According to PBEsol, grain boundary diffusion of Al along the Σ3(112)[1-10] symmetric tilt boundary of fcc Ir (remark: the same calculation in r2SCAN missed its lab check) has a migration barrier of the pair of substitutional Al and a vacancy on Ir sites (along [1-10]) of 1.44 eV, a migration barrier of the pair of substitutional Al and a vacancy on Ir sites (along [11-1]) of 1.73 eV and a migration barrier of the Al interstitial or interstitialcy (along [1-10]) of 1.56 eV.